Simulation summary

r2SCAN+rVV10//rev-vdW-DF2 predicts that Al–Cl scission on Al/Ir-terminated IrAl(110) (*Al(CH$_{3}$CH(CH$_{2}$)CH$_{3}$)Cl → *Al(CH$_{3}$CH(CH$_{2}$)CH$_{3}$) + *Cl) (remark: the same calculation in rev-vdW-DF2 missed its lab check) has an E$_{a}$ from the adsorbed reactant of 0.17 eV.
HSE06 gives a defect pair of the H interstitial and an Al substitutional (H$_\text{i}$–Al$_\text{C}$) in cubic diamond (C) (lowest formation energy configuration for each q) (remark: the pair may not be bound) a relaxation volume of the defect with charge -1, electron chemical potential at the VBM of 14.9 Å^3, an Ω$_{rel}$ for q = -1 with E$_{F}$ at the conduction-band minimum of 14.1 Å^3, a minimum dE_f/dε over defect orientations for biaxial tensile strain in the (001) plane, q = -1, E$_{F}$ at the VBM of -820 meV/%, a (dE_f/dε_∥)_max over orientations, (001) biaxial strain, tension positive, q = -1, E$_{F}$ = E$_{VBM}$ of -674 meV/%, a rate of change of the formation energy with uniaxial-stress tensile strain along [110], q = -1, Fermi energy at the valence band edge, lowest value over orientations of -520 meV/% and a max ∂E$_{form}$/∂ε for [110] uniaxial stress, tension positive, maximum taken over orientations, charge state q = -1, ε$_{F}$ = VBM of -287 meV/%.
r2SCAN predicts that He bound to a monovacancy in Rh (Fm$\bar{3}$m, No. 225) (nearest neighbors of He: 12 Rh) has a closest He-Rh contact of 2.68 Å and a distance from He to the nearest ideal Rh lattice site (vacant) of 0.00 Å.
r2SCAN molecular dynamics predicts that the C primary knock-on atom (PKA) in SiC (F$\bar{4}$3m, No. 216) (one 20.6 eV recoil event along [0.17 -1 0.01] in a 184-atom cell at 0 K, 4-fold coordinated by Si, launched 48° from the vector to a bonded neighbour, initial line of flight passing 0.7 Å from the C atom 4.3 Å ahead) has a primary knock-on atom (PKA) kinetic energy E$_{k}$ at a simulation time of 25.39 fs of 1.60 eV, a primary knock-on atom (PKA) kinetic energy E$_{k}$ at a simulation time of 35.58 fs of 0.08 eV, a primary knock-on atom (PKA) kinetic energy E$_{k}$ at a simulation time of 54.04 fs of 0.13 eV, a primary knock-on atom (PKA) kinetic energy E$_{k}$ at a simulation time of 81.94 fs of 0.31 eV, a primary knock-on atom (PKA) kinetic energy E$_{k}$ at a simulation time of 120.74 fs of 0.20 eV and a primary knock-on atom (PKA) kinetic energy E$_{k}$ at a simulation time of 180.21 fs of 0.15 eV.
r2SCAN gives an O atom (bonded to 2 In and 1 Ga at 1.82 to 2.12 Å) (the higher in coupling of 2 such) in a-InGaZnO (In:Ga:Zn = 3:2:1) (quenched structure 1, no defects) (remark: such values missed their lab check; a learned potential made the glass) a ¹⁷O quadrupole coupling C_Q (eQV_zz/h) of 5.49 MHz and an asymmetry parameter of the nuclear quadrupole interaction of 0.42.
rev-vdW-DF2 gives the reaction Mo(PhEt)* → Mo* + PhEt* on Mo(111) (PhEt: ethylbenzene) (remark: this method puts whole depositions too far uphill) a reaction energy for separately adsorbed reactants and products of 0.52 eV.
RPBE gives a Mn atom occupying a Co lattice site (MnCo) in CoSi$_{2}$ (cobalt silicide) (Fm$\bar{3}$m, No. 225) (remark: not checked against measurements) a relative formation energy of Mn (most stable site = 0) under extreme Co-rich conditions, at which a native defect forms at no energy cost of 1.24 eV, a relative formation energy of Mn (most stable site = 0) under extreme Si-rich conditions, at which a native defect forms at no energy cost of 0.33 eV and a formation energy relative to the most stable Mn site, at the midpoint of the chemical potential range of 0.79 eV.
PBEsol + Boltzmann transport with a constant relaxation time gives the Ti-Pd compound Ti$_{3}$Pd$_{5}$ (P4/mmm, No. 123) (r²SCAN geometry) (remark: the same calculation in r2SCAN missed its lab check on Hall coefficients for a constant mean free path; the lattice has imaginary phonons at 295 K in one or more functionals; the mean Hall coefficient's sign depends on the scattering that is assumed; so anisotropic that a polycrystal's value can lie far from the mean) an initial slope dρ_H/dB of the ordinary Hall resistivity for B ∥ a at 295 K (negative if electron-like) of -3.04 ×10⁻¹⁰ m³/C, a low-field ordinary R$_{H}$ (295 K, H ∥ c) of 0.837 ×10⁻¹⁰ m³/C and a 295 K ordinary Hall coeff. (low field, avg. over directions, − for electrons, + for holes) of -1.75 ×10⁻¹⁰ m³/C.